Simulation summary

rev-vdW-DF2//r2SCAN+rVV10 run on N2 adsorbed on Si(100)-(2×1), with one NH2 and one H on each dimer, and every NH2 on the same side of the row, coverage 0.85 per nm², intact (remark: not checked against measurements) finished: adsorption energy (negative if bound) = -0.10 eV
RPBE run on atomic O adsorbed on bare ZrN(100), coverage 0.73 per nm² (remark: the same calculation in r2SCAN+rVV10 missed its lab check; the program warned about an electronic state; a bond of the surface opens) finished: adsorption energy (negative if bound) = -6.20 eV, ΔE_ads relative to ½ O₂(g) = -3.30 eV
RPBE//rev-vdW-DF2 run on Cl(ads) on Mo(321) predosed with Cl to 9.0 atoms per nm², 1.11 nm² cell (remark: the same calculation in rev-vdW-DF2 missed its lab check on clean surfaces; the layer rearranges into a higher form than its reference, and a lower one may exist) finished: adsorption energy E_ads (negative = bound) = -2.50 eV, coverage-induced change in adsorption energy from the clean surface (positive if weaker) = 1.78 eV
rev-vdW-DF2 run on AsH2(tBu) adsorbed on bare Cu(111), coverage 1.14 per nm², intact (remark: the same calculation in r2SCAN+rVV10 missed its lab check) finished: adsorption energy (negative if bound) = -0.99 eV
ωB97M-V//r2SCAN+rVV10 run on AlMe2Cl adsorbed on β-Si3N4(0001) with 6.0 NH2 and 6.0 NH per nm², coverage 0.67 per nm², intact (remark: not checked against measurements; counts from the monomer, though the vapour can be largely dimers) finished: adsorption energy (negative if bound) = -1.75 eV
rev-vdW-DF2 run on SiH₂Cl₂ surface species on the silicon termination of C54-TiSi₂(111) with N(CH₃)₂ preadsorbed at an areal density of 3.7 nm⁻², 1.36 nm² cell (remark: this method missed its lab check on clean surfaces; an adsorbed state may be short-lived; it may split as it lands) finished: adsorption energy E_ads (negative = bound) = -0.35 eV
rev-vdW-DF2 run on cyclo[CH2CH2CH2CH2CHCH] adsorbed on Ru(0001) (remark: this method missed its lab check) finished: adsorption energy E_ads (negative = bound) = -1.47 eV, ΔE_form (ref. CH₄(g) and H₂(g)) = 3.76 eV
HSE06-D3//r2SCAN+rVV10 run on NH3 adsorbed on bare α-quartz SiO2(0001), closed by siloxane bridges, coverage 0.70 per nm², intact (remark: not checked against measurements) finished: adsorption energy (negative if bound) = -0.19 eV
ωB97M-V//r2SCAN+rVV10 run on In(NMe2)3 adsorbed on hydroxylated β-Ga2O3(010), with 5.8 terminal OH and 5.8 bridging OH per nm², coverage 0.73 per nm², intact (remark: not checked against measurements; counts from the monomer, though the vapour can be largely dimers; at best metastable, as a reacted form is lower in r2SCAN+rVV10; a bond of the surface opens) finished: adsorption energy (negative if bound) = -2.64 eV
r2SCAN+rVV10//rev-vdW-DF2 run on RuF₃* on Al-terminated RuAl(100) precovered by CH₃* at 5.6 nm⁻², 1.07 nm² cell (remark: the same calculation in rev-vdW-DF2 missed its lab check on clean surfaces; the layer rearranges into a higher form than its reference, and a lower one may exist) finished: adsorption energy E_ads (negative = bound) = -7.17 eV
HSE06-D3//r2SCAN+rVV10 run on MoO₂Cl₂ adsorbate on bixbyite Y₂O₃(111) bearing 3.1 bridging F per nm² from fluorination, coverage 0.52 per nm², intact (remark: not checked against measurements; at best metastable, as a reacted form is lower in r2SCAN+rVV10) finished: adsorption energy (negative if bound) = -2.65 eV
r2SCAN+rVV10//rev-vdW-DF2 run on CH₃CCH on the Si-terminated (110) surface of Mo₃Si (remark: the same calculation in rev-vdW-DF2 missed its lab check) finished: adsorption energy E_ads (negative = bound) = -2.30 eV, ΔE_form (ref. CH₄(g) and H₂(g)) = 3.01 eV
rev-vdW-DF2 run on CH₃NH₂* on Al/Ni-terminated NiAl(110) (remark: this method missed its lab check) finished: adsorption energy E_ads (negative = bound) = -1.08 eV, formation energy w.r.t. CH₄(g) + NH₃(g) + H₂(g) = -0.04 eV
rev-vdW-DF2 run on HI adsorbed on Al-terminated Al3Ta(110) (remark: this method missed its lab check; some starts fell apart, so it may be short-lived) finished: adsorption energy E_ads (negative = bound) = -0.33 eV
ωB97M-V//r2SCAN+rVV10 run on atomic hydrogen on chlorine-terminated germanium (111) with one chlorine per top-layer germanium atom, coverage 0.80 per nm² (remark: not checked against measurements; distant slab atoms move, so it may depend on the cell's size; at best metastable, as a reacted form is lower in r2SCAN+rVV10) finished: adsorption energy (negative if bound) = -0.55 eV, ΔE_ads relative to ½ H₂(g) = 1.81 eV
rev-vdW-DF2//r2SCAN+rVV10 run on benzaldehyde adsorbed on bare monoclinic WO3(001), coverage 0.92 per nm², intact finished: adsorption energy (negative if bound) = -1.20 eV